DFT (r2SCAN) run on Mo2RuRh3Si2 (I4mm), -1.6% uniaxial strain along [110] finished: mean transverse normal strain = 0.372 %
hybrid DFT (HSE06) run on ScCsS2 (P63/mmc), -1.5% strain applied along the [1-100] axis finished: mean transverse normal strain = 0.348 %
DFT (r2SCAN) run on ZrLiSe2 (P-3m1), -0.75% strain applied along the [0001] axis finished: mean transverse normal strain = 0.122 %
DFT (r2SCAN) run on Si5C (P-6m2), -3% uniaxial strain along [1-100] finished: mean transverse normal strain = 0.617 %
DFT (r2SCAN) run on ordered AlAs0.8Sb0.2 (I-4m2), -0.5% strain applied along the [001] axis finished: mean transverse normal strain = 0.164 %
DFT (r2SCAN) run on 9R perovskite BaSiO3, -4.5% strain applied along the [1-100] axis finished: mean transverse normal strain = 1.088 %
r2SCAN+rVV10 run on Hf2ZrSSe5 (P3m1), -1% strain applied along the [11-20] axis finished: mean transverse normal strain = 0.189 %
DFT (r2SCAN) run on L10 CoPt (P4/mmm), +2.4% uniaxial strain along [110] finished: mean transverse normal strain = -0.914 %
DFT (r2SCAN) run on ordered AlP0.5As0.375Sb0.125 (P3m1), -0.75% strain applied along the [11-20] axis finished: mean transverse normal strain = 0.175 %
DFT (r2SCAN) run on wurtzite CdSe (P63mc), +2% strain applied along the [1-100] axis finished: mean transverse normal strain = -0.721 %
DFT-PBEsol run on ordered Ga0.75Al0.25As0.5Sb0.5 (R3m), -1% strain applied along the [1-100] axis finished: mean transverse normal strain = 0.291 %
DFT (r2SCAN) run on LiO (P-62m), +2% strain applied along the [1-100] axis finished: mean transverse normal strain = -0.276 %
DFT (r2SCAN) run on LuIr (P63/mmc), -2.4% uniaxial strain along [0001] finished: mean transverse normal strain = 1.289 %
DFT (r2SCAN) run on W2ZrTa3 (P4/mmm), +2% strain applied along the [001] axis finished: mean transverse normal strain = -0.574 %
DFT (r2SCAN) run on Ni2LuB2C (I4/mmm), +0.5% strain applied along the [001] axis finished: mean transverse normal strain = -0.133 %
DFT (r2SCAN) run on LuNaO2 (P63/mmc), -2% strain applied along the [1-100] axis finished: mean transverse normal strain = 0.388 %
DFT (r2SCAN) run on CoCuAl (I4mm), -3.6% uniaxial strain along [110] finished: mean transverse normal strain = 1.312 %
DFT (r2SCAN) run on γ''-NbNi3 (I4/mmm), +1% uniaxial strain along [001] finished: mean transverse normal strain = -0.330 %